First-principles data

the product complex of the gas-phase ligand exchange MoCl4 + AlH(CH3)2 → MoHCl3 + Al(CH3)2Cl, triplet
functional: PW6B95-D3(BJ)//ωB97X-D3(BJ)
remark: not checked against measurements
enthalpy at 298 K relative to the separated reactants: -144.5 kJ/mol

intermediate complex in the ligand exchange MoO2Cl2 + BH3 → MoH(O)2Cl + BH2Cl in the gas phase, S = 0, new bonds formed and old bonds not yet broken
functional: ωB97M-V//ωB97X-D3(BJ)
remark: not checked against measurements
enthalpy at 298 K relative to the separated reactants: -43.0 kJ/mol

intermediate complex in the ligand exchange MoF6 + AlH3 → MoHF5 + AlH2F in the gas phase, S = 0, new bonds formed and old bonds not yet broken
functional: PBE0-D3(BJ)//ωB97X-D3(BJ)
remark: not checked against measurements
enthalpy at 298 K relative to the separated reactants: -102.8 kJ/mol

intermediate minimum on the potential energy surface for the gas-phase oxidative addition Ru(CH2CHCHCH2)(CO)2 + SiH2Cl2 → RuH(CH2CHCHCH2)(SiHCl2)(CO)2, S = 0, new bonds formed and old bonds not yet broken
functional: PBE0-D3(BJ)//ωB97X-D3(BJ)
remark: not checked against measurements
enthalpy at 298 K relative to the separated reactants: -136.4 kJ/mol

intermediate of the gas-phase ligand exchange Ni(acac)2 + AlH3 → NiH(acac) + AlH2(acac), triplet, with both the old and the new bonds; acac: acetylacetonate
functional: PBE0-D3(BJ)//ωB97X-D3(BJ)
remark: not checked against measurements; a ground state's spin is unsure
enthalpy at 298 K relative to the separated reactants: -150.1 kJ/mol

the reactant complex of the gas-phase abstraction Pt(acac)2 + OH → Pt(CH3C(O)CHC(CH2)O)(acac) + H2O, doublet; acac: acetylacetonate
functional: r2SCAN-D4//ωB97X-D3(BJ)
remark: not checked against measurements
enthalpy at 298 K relative to the separated reactants: -30.0 kJ/mol

intermediate of the gas-phase ligand exchange Ni(CH2CHCH2)Cp + Al(CH3)3 → Ni(CH2CHCH2)(CH3) + Al(CH3)2Cp, S = 0, new bonds formed and old bonds not yet broken
functional: PBE0-D3(BJ)//ωB97X-D3(BJ)
remark: not checked against measurements
enthalpy at 298 K relative to the separated reactants: -21.1 kJ/mol

reactant complex of the gas-phase oxidative addition Ru(dmbd)(CO)2 + NH3 → RuH(dmbd)(NH2)(CO)2, singlet; dmbd: 2,3-dimethylbutadiene
functional: r2SCAN-D4//ωB97X-D3(BJ)
remark: not checked against measurements
enthalpy at 298 K relative to the separated reactants: -101.2 kJ/mol

the product complex of the gas-phase ligand exchange TaF5 + Zn(C2H5)2 → Ta(C2H5)F4 + Zn(C2H5)F, singlet
functional: PBE0-D3(BJ)//ωB97X-D3(BJ)
remark: not checked against measurements
enthalpy at 298 K relative to the separated reactants: -59.6 kJ/mol

post-reaction complex of the ligand exchange Zn(C2H5)2 + AlI3 → Zn(C2H5)I + Al(C2H5)I2 in the gas phase, singlet state
functional: PW6B95-D3(BJ)//ωB97X-D3(BJ)
remark: not checked against measurements
enthalpy at 298 K relative to the separated reactants: -162.9 kJ/mol

encounter complex of Si(CH3)3(OCH3) and B(OH)(OSiH3)2 on the gas-phase pathway to Si(CH3)3(OB(OSiH3)2) and CH3OH, singlet; second reactant: a molecular model of boron's hydroxyl; surface modeled: silica
functional: PBE0-D3(BJ)//ωB97X-D3(BJ)
remark: not checked against measurements
enthalpy at 298 K relative to the separated reactants: -36.1 kJ/mol

pre-reactive complex in the gas-phase insertion reaction of IrH(CO)4 with SiH2 to give Ir(SiH3)(CO)4, singlet state
functional: PBE0-D3(BJ)//ωB97X-D3(BJ)
remark: not checked against measurements
enthalpy at 298 K relative to the separated reactants: -70.3 kJ/mol